Relaxed structures from a DFT study of CHCHCHCHC adsorbed on Al/Cu-terminated θ-CuAl2(101)

They can include metastable forms and reference structures, such as a clean host or a free molecule. Learned potentials proposed many of the starting structures, and made any amorphous part.

A slab (Al48C5Cu24H4), relaxed in rev-vdW-DF2 with the first 30 atoms held:
81
Lattice="12.0884 0 0 -3.0221 11.6434 0 0 0 22.5" pbc="T T F"
Al 3.979 2.763 6
Al 10.023 2.763 6
Al 0.957 6.644 6
Al 7.001 6.644 6
Al -2.065 10.525 6
Al 3.979 10.525 6
Cu 0 1.254 6.348
Cu 6.044 1.254 6.348
Cu 3.022 5.135 6.348
Cu 9.066 5.135 6.348
Cu 0 9.016 6.348
Cu 6.044 9.016 6.348
Al 0.957 3.626 6.696
Al 7.001 3.626 6.696
Al 3.979 7.507 6.696
Al 10.023 7.507 6.696
Al 0.957 11.388 6.696
Al 7.001 11.388 6.696
Al 2.065 1.235 7.896
Al 8.11 1.235 7.896
Al -0.957 5.116 7.896
Al 5.088 5.116 7.896
Al 2.065 8.997 7.896
Al 8.11 8.997 7.896
Cu 3.022 3.607 8.244
Cu 9.066 3.607 8.244
Cu 0 7.488 8.244
Cu 6.044 7.488 8.244
Cu 3.022 11.369 8.244
Cu 9.066 11.369 8.244
Al 5.089 2.085 8.593
Al 11.131 2.082 8.583
Al 2.064 5.973 8.612
Al 8.071 5.952 8.587
Al -0.969 9.858 8.577
Al 5.075 9.851 8.591
Al 10.04 7.445 9.74
Al 0.963 11.347 9.745
Al 7.034 11.307 9.747
Al 7.02 3.548 9.818
Al 0.972 3.572 9.777
Al 4 7.469 9.791
Cu 9.063 1.999 10.113
Cu -0.023 5.903 10.118
Cu 3 9.828 10.106
Cu 9.06 9.791 10.134
Cu 3.031 2.09 10.183
Cu 5.981 5.89 10.172
Al 7.056 0.447 10.471
Al 0.976 0.481 10.481
Al 10.019 4.326 10.478
Al 7.004 8.243 10.497
Al 0.964 8.294 10.477
Al 4.002 4.376 10.717
Al 8.118 5.931 11.529
Al 5.119 1.942 11.608
Al 11.061 1.906 11.642
Al -0.995 9.772 11.64
Al 5.025 9.709 11.687
Al 1.663 6.077 11.919
Cu 9.119 0.325 12.013
Cu 3.045 0.436 12.025
Cu -0.109 4.225 12.018
Cu 9.128 8.183 12.017
Cu 2.993 8.287 12.003
Cu 6.334 4.26 12.154
Al 1.593 2.453 12.338
Al -1.348 6.374 12.341
Al 1.676 10.333 12.343
Al 7.801 2.341 12.38
Al 4.707 6.54 12.4
Al 7.724 10.214 12.352
C 3.256 5.103 12.5
C 6.033 5.776 13.645
C 3.287 4.31 13.687
H 6.966 6.254 13.971
H 2.337 3.952 14.127
C 5.699 4.599 14.35
C 4.416 3.971 14.425
H 6.446 4.192 15.045
H 4.293 3.233 15.223

A slab (Al48C5Cu24H4), relaxed in rev-vdW-DF2 with the first 30 atoms held:
81
Lattice="12.0884 0 0 -3.0221 11.6434 0 0 0 22.5" pbc="T T F"
Al 3.979 2.763 6
Al 10.023 2.763 6
Al 0.957 6.644 6
Al 7.001 6.644 6
Al -2.065 10.525 6
Al 3.979 10.525 6
Cu 0 1.254 6.348
Cu 6.044 1.254 6.348
Cu 3.022 5.135 6.348
Cu 9.066 5.135 6.348
Cu 0 9.016 6.348
Cu 6.044 9.016 6.348
Al 0.957 3.626 6.696
Al 7.001 3.626 6.696
Al 3.979 7.507 6.696
Al 10.023 7.507 6.696
Al 0.957 11.388 6.696
Al 7.001 11.388 6.696
Al 2.065 1.235 7.896
Al 8.11 1.235 7.896
Al -0.957 5.116 7.896
Al 5.088 5.116 7.896
Al 2.065 8.997 7.896
Al 8.11 8.997 7.896
Cu 3.022 3.607 8.244
Cu 9.066 3.607 8.244
Cu 0 7.488 8.244
Cu 6.044 7.488 8.244
Cu 3.022 11.369 8.244
Cu 9.066 11.369 8.244
Al 11.104 2.092 8.549
Al 5.098 2.084 8.615
Al 2.044 5.972 8.566
Al 8.098 5.97 8.575
Al -0.975 9.848 8.591
Al 5.084 9.848 8.603
Al 0.972 3.575 9.739
Al 7.032 3.608 9.746
Al 3.977 7.436 9.727
Al 10.036 7.443 9.76
Al 0.984 11.309 9.762
Al 7.013 11.346 9.826
Cu 3.023 2.037 10.149
Cu -0.011 5.921 10.129
Cu 6.028 5.924 10.132
Cu 9.043 2.046 10.158
Cu 3.047 9.808 10.187
Cu 9.053 9.812 10.179
Al 7.019 8.229 10.433
Al 1.004 0.471 10.513
Al 7.051 0.475 10.466
Al 3.997 4.384 10.488
Al 10.019 4.396 10.498
Al 0.948 8.252 10.505
Al 11.184 2.079 11.489
Al 5.036 1.994 11.687
Al 2.005 5.847 11.658
Al 8.047 5.868 11.677
Al -0.998 9.75 11.674
Al 4.996 9.519 11.75
Cu 3.063 0.421 12.035
Cu 0.036 4.318 12.024
Cu 6.031 4.333 12.024
Cu 2.963 8.126 12.033
Cu 9.136 8.135 12.027
Cu 9.25 0.588 12.151
Al 1.702 2.543 12.343
Al 7.616 2.535 12.286
Al 4.685 6.422 12.331
Al -1.335 6.365 12.364
Al 7.651 10.023 12.384
Al 1.652 10.245 12.352
C 5.915 10.563 13.173
C 9.013 1.975 13.652
H 9.552 2.944 13.653
C 5.473 10.666 14.507
C 8.868 1.451 14.942
H 5.139 9.737 14.993
C 8.476 0.156 15.319
H 9.1 2.127 15.776
H 8.222 0.003 16.371

A slab (Al48C5Cu24H4), relaxed in rev-vdW-DF2 with the first 30 atoms held:
81
Lattice="12.0884 0 0 -3.0221 11.6434 0 0 0 22.5" pbc="T T F"
Al 3.979 2.763 6
Al 10.023 2.763 6
Al 0.957 6.644 6
Al 7.001 6.644 6
Al -2.065 10.525 6
Al 3.979 10.525 6
Cu 0 1.254 6.348
Cu 6.044 1.254 6.348
Cu 3.022 5.135 6.348
Cu 9.066 5.135 6.348
Cu 0 9.016 6.348
Cu 6.044 9.016 6.348
Al 0.957 3.626 6.696
Al 7.001 3.626 6.696
Al 3.979 7.507 6.696
Al 10.023 7.507 6.696
Al 0.957 11.388 6.696
Al 7.001 11.388 6.696
Al 2.065 1.235 7.896
Al 8.11 1.235 7.896
Al -0.957 5.116 7.896
Al 5.088 5.116 7.896
Al 2.065 8.997 7.896
Al 8.11 8.997 7.896
Cu 3.022 3.607 8.244
Cu 9.066 3.607 8.244
Cu 0 7.488 8.244
Cu 6.044 7.488 8.244
Cu 3.022 11.369 8.244
Cu 9.066 11.369 8.244
Al 5.07 2.082 8.565
Al 11.107 2.077 8.596
Al 2.036 5.968 8.585
Al 8.084 5.964 8.616
Al -0.968 9.843 8.579
Al 5.069 9.836 8.593
Al 7.018 3.539 9.708
Al 7.007 11.34 9.732
Al 0.935 11.372 9.676
Al 0.93 3.578 9.761
Al 3.909 7.449 9.79
Al 10.058 7.447 9.761
Cu 9.049 2.034 10.143
Cu 3.009 2.07 10.109
Cu 3.016 9.823 10.141
Cu 9.093 9.825 10.123
Cu 5.965 5.898 10.152
Cu 0.04 5.954 10.215
Al 7.092 8.329 10.436
Al 7.037 0.497 10.469
Al 0.958 0.567 10.501
Al 9.98 4.37 10.486
Al 0.982 8.316 10.46
Al 3.921 4.441 10.632
Al 5.082 1.953 11.579
Al 5.137 9.839 11.62
Al -0.934 9.858 11.645
Al 11.102 1.945 11.697
Al 8.057 5.962 11.654
Cu 9.115 0.417 12.037
Cu 2.976 0.587 12.045
Cu -0.151 4.22 12.02
Cu 6.209 4.239 11.95
Cu 9.155 8.259 12.025
Cu 3.044 8.437 12.107
Al 5.29 7.09 12.178
Al 1.766 10.636 12.215
Al 2.049 2.997 12.313
Al 1.537 6.11 12.277
Al 7.965 10.524 12.307
Al 7.746 2.438 12.384
Al -1.414 6.369 12.36
C 3.02 4.798 12.461
C 4.031 5.107 13.394
H 4.73 4.311 13.733
C 2.009 7.456 13.651
C 4.322 6.391 13.977
H 1.343 8.207 14.093
C 3.314 7.456 14.153
H 5.098 6.387 14.753
H 3.617 8.228 14.873

A slab (Al48C5Cu24H4), relaxed in rev-vdW-DF2 with the first 30 atoms held:
81
Lattice="12.0884 0 0 -3.0221 11.6434 0 0 0 22.5" pbc="T T F"
Al 3.979 2.763 6
Al 10.023 2.763 6
Al 0.957 6.644 6
Al 7.001 6.644 6
Al -2.065 10.525 6
Al 3.979 10.525 6
Cu 0 1.254 6.348
Cu 6.044 1.254 6.348
Cu 3.022 5.135 6.348
Cu 9.066 5.135 6.348
Cu 0 9.016 6.348
Cu 6.044 9.016 6.348
Al 0.957 3.626 6.696
Al 7.001 3.626 6.696
Al 3.979 7.507 6.696
Al 10.023 7.507 6.696
Al 0.957 11.388 6.696
Al 7.001 11.388 6.696
Al 2.065 1.235 7.896
Al 8.11 1.235 7.896
Al -0.957 5.116 7.896
Al 5.088 5.116 7.896
Al 2.065 8.997 7.896
Al 8.11 8.997 7.896
Cu 3.022 3.607 8.244
Cu 9.066 3.607 8.244
Cu 0 7.488 8.244
Cu 6.044 7.488 8.244
Cu 3.022 11.369 8.244
Cu 9.066 11.369 8.244
Al 5.088 2.085 8.585
Al 11.114 2.092 8.572
Al 2.022 5.959 8.578
Al 8.093 5.984 8.578
Al -1.012 9.843 8.608
Al 5.099 9.854 8.668
Al 0.945 3.59 9.715
Al 7.007 3.6 9.721
Al 3.958 7.446 9.72
Al 10.03 7.457 9.748
Al 0.959 11.317 9.739
Al 7.034 11.394 9.807
Cu 3.026 2.056 10.109
Cu 6.016 5.931 10.127
Cu 9.084 2.053 10.178
Cu -0.045 5.906 10.154
Cu 3.015 9.81 10.188
Cu 9.002 9.866 10.243
Al 6.914 0.561 10.444
Al 0.929 0.607 10.478
Al 10.035 4.344 10.525
Al 3.949 4.429 10.488
Al 0.909 8.25 10.515
Al 7.005 8.278 10.476
Al 8.051 5.878 11.643
Al -1.005 9.806 11.648
Al 5.038 2.07 11.692
Al 1.958 5.836 11.695
Al 4.977 9.49 11.799
Cu 3.044 0.478 12.002
Cu 8.846 0.545 12.008
Cu -0.027 4.258 12.047
Cu 6.002 4.37 12.02
Cu 2.908 8.129 12.031
Cu 9.101 8.182 12.007
Al 11.132 1.885 12.064
Al 1.871 2.759 12.26
Al 7.783 2.773 12.289
Al 4.69 6.484 12.32
Al 1.654 10.315 12.333
Al -1.367 6.377 12.352
Al 7.995 10.589 12.509
C 6.073 10.517 13.07
C 11.564 0.497 13.665
H 0.539 0.773 13.774
C 5.694 11.11 14.295
H 4.664 10.958 14.655
C 10.849 0.617 14.898
C 9.553 0.199 15.174
H 11.371 1.122 15.721
H 9.131 0.471 16.144

A slab (Al48C5Cu24H4), relaxed in rev-vdW-DF2 with the first 30 atoms held:
81
Lattice="12.0884 0 0 -3.0221 11.6434 0 0 0 22.5" pbc="T T F"
Al 3.979 2.763 6
Al 10.023 2.763 6
Al 0.957 6.644 6
Al 7.001 6.644 6
Al -2.065 10.525 6
Al 3.979 10.525 6
Cu 0 1.254 6.348
Cu 6.044 1.254 6.348
Cu 3.022 5.135 6.348
Cu 9.066 5.135 6.348
Cu 0 9.016 6.348
Cu 6.044 9.016 6.348
Al 0.957 3.626 6.696
Al 7.001 3.626 6.696
Al 3.979 7.507 6.696
Al 10.023 7.507 6.696
Al 0.957 11.388 6.696
Al 7.001 11.388 6.696
Al 2.065 1.235 7.896
Al 8.11 1.235 7.896
Al -0.957 5.116 7.896
Al 5.088 5.116 7.896
Al 2.065 8.997 7.896
Al 8.11 8.997 7.896
Cu 3.022 3.607 8.244
Cu 9.066 3.607 8.244
Cu 0 7.488 8.244
Cu 6.044 7.488 8.244
Cu 3.022 11.369 8.244
Cu 9.066 11.369 8.244
Al 5.093 2.105 8.612
Al 11.087 2.072 8.592
Al 2.05 5.976 8.58
Al 8.092 5.975 8.586
Al -0.961 9.827 8.595
Al 5.102 9.851 8.586
Al 0.979 3.563 9.747
Al 10.05 7.424 9.745
Al 3.98 7.468 9.728
Al 0.944 11.339 9.739
Al 7.021 3.602 9.8
Al 7.025 11.317 9.819
Cu 3.015 2.035 10.125
Cu -0.006 5.914 10.129
Cu 6.016 5.95 10.119
Cu 3.043 9.836 10.139
Cu 9.075 9.771 10.118
Cu 8.992 2.017 10.188
Al 0.955 0.459 10.477
Al 3.961 4.442 10.474
Al 10.018 4.369 10.507
Al 7.079 8.208 10.464
Al 0.972 8.29 10.509
Al 7.055 0.466 10.655
Al 11.134 2.049 11.541
Al 5.139 9.68 11.604
Al 8.052 5.841 11.68
Al 2.015 5.94 11.652
Al -0.956 9.703 11.67
Cu 2.921 0.357 12.012
Al 4.671 2.235 11.983
Cu 0.065 4.309 12.016
Cu 5.987 4.41 12.017
Cu 9.144 8.113 12.016
Cu 3.033 8.27 12.027
Cu 9.313 0.373 12.153
Al 1.671 2.492 12.348
Al -1.326 6.353 12.345
Al 4.681 6.492 12.329
Al 1.982 10.661 12.285
Al 7.569 2.588 12.396
Al 7.823 10.138 12.364
C 6.167 1.024 12.451
C 8.924 1.866 13.629
C 6.25 0.32 13.723
H 9.832 2.4 13.941
H 5.314 0.097 14.277
C 8.671 0.664 14.325
C 7.403 0.011 14.442
H 9.446 0.287 15.006
H 4.276 10.957 15.278
